DFT results

1. Rb4O [Pbam], spin-orbit: if heavy: r2SCAN meta-GGA resistivity at 300 K of a square wire 8 nm wide in r2SCAN, with any correction for spin-orbit coupling 33.4 μΩ cm
2. Al2LaZn2 [I4/mmm], spin-orbit: if heavy: r2SCAN meta-GGA resistivity at 300 K of a square wire 8 nm wide in r2SCAN, with any correction for spin-orbit coupling 33.2 μΩ cm
3. GeN2Ti3 [P6_3/mmc]: r2SCAN meta-GGA resistivity at 300 K of a square wire 8 nm wide in r2SCAN, with any correction for spin-orbit coupling 56.4 μΩ cm, Drude lifetime of the electrons at 300 K in r2SCAN, with any correction for spin-orbit coupling 8.7 fs, phonon-limited resistivity at 77 K by Ziman's formula in r2SCAN, with any correction for spin-orbit coupling 3.51 μΩ cm, plasma energy in r2SCAN, with any correction for spin-orbit coupling 3.62 eV, rise of the phonon-limited resistivity with temperature at 300 K in r2SCAN, with any correction for spin-orbit coupling 0.437 % per K, ratio of the highest to the lowest resistivity by direction 1.16
4. B6NbTi2 [P6/mmm], spin-orbit: if heavy: r2SCAN meta-GGA resistivity at 300 K of a square wire 8 nm wide in r2SCAN, with any correction for spin-orbit coupling 19.0 μΩ cm
5. Ge2NaSr2 [P4/mbm], spin-orbit: if heavy: r2SCAN meta-GGA resistivity at 300 K of a square wire 8 nm wide in r2SCAN, with any correction for spin-orbit coupling 32.8 μΩ cm
6. L12 GeNi3 [Pm-3m]: r2SCAN meta-GGA resistivity at 300 K of a square wire 8 nm wide in r2SCAN, with any correction for spin-orbit coupling 67.1 μΩ cm, Drude lifetime of the electrons at 300 K in r2SCAN, with any correction for spin-orbit coupling 35.6 fs, phonon-limited resistivity at 77 K by Ziman's formula in r2SCAN, with any correction for spin-orbit coupling 5.54 μΩ cm, plasma energy in r2SCAN, with any correction for spin-orbit coupling 1.91 eV, rise of the phonon-limited resistivity with temperature at 300 K in r2SCAN, with any correction for spin-orbit coupling 0.366 % per K, ratio of the highest to the lowest resistivity by direction in r2SCAN, with any correction for spin-orbit coupling 1.00
7. C4CoSc3 [Immm], spin-orbit: if heavy: r2SCAN meta-GGA resistivity at 300 K of a square wire 8 nm wide in r2SCAN, with any correction for spin-orbit coupling 32.6 μΩ cm
8. Sc2GeSe2 [P4/nmm], spin-orbit: if heavy: r2SCAN meta-GGA resistivity at 300 K of a square wire 8 nm wide in r2SCAN, with any correction for spin-orbit coupling 39.4 μΩ cm